AMSET without the carriers' screening of phonons (r2SCAN's bands fitted to HSE06's, with spin-orbit coupling) predicts that tetragonal MgIn2Te4 (I-4) has a POP share of the total hole scattering rate at 600 K (pure crystal) of 92 %, a p-type power factor anisotropy at 600 K (AMSET, best-axis peak over worst-axis value at the same doping) of 1.0, a (S²σ)_max for hole doping along the highest-PF axis (AMSET, T = 600 K) of 11.9 μW/(cm K²), a p-type conductivity at p = 10¹⁹ cm⁻³ and 600 K (AMSET) of 27 S/cm and an AMSET-calculated mobility at 600 K for a hole concentration of 10¹⁹ cm⁻³ of 17 cm²/Vs.
AMSET without the carriers' screening of phonons (r2SCAN's bands fitted to HSE06's, with spin-orbit coupling) predicts that tetragonal Zn2SiSe4 (I-42m) has a POP share of the total hole scattering rate at 600 K (pure crystal) of 92 %, a p-type power factor anisotropy at 600 K (AMSET, best-axis peak over worst-axis value at the same doping) of 1.5, a (S²σ)_max for hole doping along the highest-PF axis (AMSET, T = 600 K) of 18.6 μW/(cm K²), a p-type conductivity at p = 10¹⁹ cm⁻³ and 600 K (AMSET) of 7 S/cm and an AMSET-calculated mobility at 600 K for a hole concentration of 10¹⁹ cm⁻³ of 4 cm²/Vs.
AMSET without the carriers' screening of phonons (r2SCAN's bands fitted to HSE06's, with spin-orbit coupling) gives tetragonal CdIn2SiAs4 (I-42m) a POP share of the total hole scattering rate at 600 K (pure crystal) of 90 %, a p-type power factor anisotropy at 600 K (AMSET, best-axis peak over worst-axis value at the same doping) of 1.2, a (S²σ)_max for hole doping along the highest-PF axis (AMSET, T = 600 K) of 33.4 μW/(cm K²), a p-type conductivity at p = 10¹⁹ cm⁻³ and 600 K (AMSET) of 72 S/cm and an AMSET-calculated mobility at 600 K for a hole concentration of 10¹⁹ cm⁻³ of 45 cm²/Vs.
AMSET without the carriers' screening of phonons (r2SCAN's bands fitted to HSE06's, with spin-orbit coupling) predicts that tetragonal Al2TeSe4 (I4/m) has a POP share of the total hole scattering rate at 600 K (pure crystal) of 97 %, a p-type power factor anisotropy at 600 K (AMSET, best-axis peak over worst-axis value at the same doping) of 1.4, a (S²σ)_max for hole doping along the highest-PF axis (AMSET, T = 600 K) of 5.2 μW/(cm K²), a p-type conductivity at p = 10¹⁹ cm⁻³ and 600 K (AMSET) of 6 S/cm and an AMSET-calculated mobility at 600 K for a hole concentration of 10¹⁹ cm⁻³ of 4 cm²/Vs.